First-principles data

ωB97M-V//r2SCAN+rVV10 predicts that tetrakis(ethylmethylamido)hafnium adsorbed on SiO2(101) (α-cristobalite, NH2 coverage 4.9 nm⁻²) (1.63 nm² supercell) (remark: not checked against measurements; the slab has a lower form; the surface is metastable, as it has a lower form) has an E_ads of the molecule (negative = bound) of -1.03 eV. r2SCAN+rVV10 predicts that the reaction Hf(NMe2)4 → HfC8H24N4(H)* (in which the surface's O-H bond parts, with what it took from the surface in brackets; Hf(NMe2)4 = tetrakis(dimethylamido)hafnium) at a full inhibitor layer of 1,2-ethanedithiol (bound by ethanedithiol + OH* → C2H5S2* + H2O; 3.3 per nm²), less one molecule per cell, on amorphous HfO2 film surface with an areal OH density of 6.7/nm² (1.19 nm² supercell) (remark: not checked against measurements; from a constrained structure, not a true saddle; one patch of a glass that a learned potential made) has a TS energy relative to separated reactants of -1.23 eV. optB88-vdW//r2SCAN+rVV10 gives the reaction Mo(NMe2)4 → Mo(NMe2)3* + NMe2* (Mo(NMe2)4 = tetrakis(dimethylamido)molybdenum) at a full inhibitor layer of aniline (bound by aniline → C6H6N* + ½ H2; 2.7 per nm²), less one molecule per cell, on bare W(110) slab (1.48 nm² supercell) (remark: not checked against measurements; a higher saddle may lie on the way; its electronic state is in doubt) an energy barrier with respect to the adsorbed state of 1.61 eV. transition-state theory on r2SCAN+rVV10 predicts that the reaction HfCp2Me2 → C12H15Hf* + H* (by C-H scission; HfCp2Me2 = bis(cyclopentadienyl)dimethylhafnium) at a full inhibitor layer of acetic acid (bound by AcOH → C2H3O2* + ½ H2; 7.6 per nm²), less one molecule per cell, on bare Ru(0001) slab (1.57 nm² supercell, gas pressure 10 Pa) (remark: not checked against measurements; a higher saddle may lie on the way; from a constrained structure, not a true saddle; the inhibitors move aside, over an unknown barrier; with estimated vibrations) has a lg(A/s⁻¹) for the forward reaction of the adsorbed reactant, T = 250 °C of 10.6 and a log10 of the rate constant from the adsorbed state in s⁻¹ at 250 °C of -12.5. RPBE//r2SCAN+rVV10 gives bis(cyclopentadienyl)dimethylhafnium adsorbed on bare Co(0001) slab (0.84 nm² supercell) (remark: not checked against measurements) an E_ads of the molecule (negative = bound) of 0.52 eV. transition-state theory on HSE06-D3(BJ)//r2SCAN+rVV10 (no better than guessing on published processes) gives the initial uptake of tricarbonyl(trimethylenemethane)ruthenium with no inhibitor on Si(110) bearing one H per top Si atom, paired against amorphous SiO2 with an OH coverage of 4.1 nm⁻² (precursor supplied at 10 Pa) (remark: r2SCAN+rVV10 missed its lab check on sticking probabilities; first steps on ideal surfaces, not a film's selectivity; one patch of a glass that a learned potential made; the reference surface relaxed to a lower form; the slab has a lower form; this approach missed its lab check on selectivity) a log10 rate ratio of uptake, H-terminated Si(110) versus SiO2, at 150 °C of -11.3. transition-state theory on rev-vdW-DF2//r2SCAN+rVV10 gives the reaction Ru(acac)2(CO)2 → C12H13O6Ru* + H* (by C-H scission, with the H going to the surface's N; Ru(acac)2(CO)2 = bis(acetylacetonato)dicarbonylruthenium) on bare TiN(100) surface (1.78 nm² supercell, gas pressure 10 Pa) (remark: this method missed its lab check on sticking probabilities; the adsorbed molecule has a nearly broken bond) an Arrhenius activation energy of the surface reaction starting from the adsorbed state at 250 °C of 1.30 eV, a log10 of the rate constant from the adsorbed state in s⁻¹ at 250 °C of -1.7 and a log10 of forward reaction events per site per second at 250 °C, disregarding the reverse reaction of -1.7. transition-state theory on rev-vdW-DF2//r2SCAN+rVV10 predicts that tetrakis(dimethylamido)hafnium adsorbed on a full inhibitor layer of butylphosphonic acid (bound by BuPO3H2 → PC4H10O3* + ½ H2; 4.8 per nm²) on bare Pt(111) slab (1.67 nm² supercell) (remark: not checked against measurements; with estimated vibrations) has an Ea(molecular desorption, 250 °C) in the Arrhenius rate law of 1.04 eV, a log10 of the rate constant for non-dissociative desorption in s⁻¹ at 150 °C of 10.5 and a log10 of the rate constant for non-dissociative desorption in s⁻¹ at 250 °C of 12.9. transition-state theory on rev-vdW-DF2//r2SCAN+rVV10 predicts that bis(ethylcyclopentadienyl)ruthenium adsorbed on a full inhibitor layer of thiophene (bound by thiophene → C4H3S* + ½ H2; 4.7 per nm²) on bare Cu(111) slab (1.48 nm² supercell) (remark: not checked against measurements; with estimated vibrations) has an Ea(molecular desorption, 250 °C) in the Arrhenius rate law of 0.55 eV, a log10 of the rate constant for non-dissociative desorption in s⁻¹ at 150 °C of 11.7 and a log10 of the rate constant for non-dissociative desorption in s⁻¹ at 250 °C of 13.0. optB88-vdW//r2SCAN+rVV10 predicts that the reaction Si(NCO)4 → Si(NCO)3* + NCO* at a full inhibitor layer of butanethiol (bound by BuSH → C4H9S* + ½ H2; 5.9 per nm²), less one molecule per cell, on bare Mo(110) slab (1.54 nm² supercell) (remark: not checked against measurements; the inhibitors move aside, over an unknown barrier; the top may be a constrained point on the way into the layer) has a TS energy relative to separated reactants of 0.51 eV and a ΔETS = ETS(with inhibitor) − ETS(without inhibitor), best site on each surface of 3.95 eV. transition-state theory on optB88-vdW//r2SCAN+rVV10 predicts that the reaction Ru(EtCp)2 → C14H17Ru* + H* (by C-H scission; Ru(EtCp)2 = bis(ethylcyclopentadienyl)ruthenium) at a full inhibitor layer of aniline (bound by aniline → C6H6N* + H*; 2.7 per nm²) on bare (010) surface plane of NiSi (Pnma indexing, shortest cell edge along b) (1.13 nm² supercell, gas pressure 10 Pa) (remark: not checked against measurements; from a constrained structure, not a true saddle; the slab has a lower form; the top may be a constrained point on the way into the layer; with estimated vibrations) has a log10 of the net rate per site in s⁻¹ at 150 °C, ignoring competing reactions of -8.5, a log10 of the net rate per site in s⁻¹ at 250 °C, ignoring competing reactions of -7.1 and a log10 of the net rate per site in s⁻¹ at 350 °C, ignoring competing reactions of -6.2.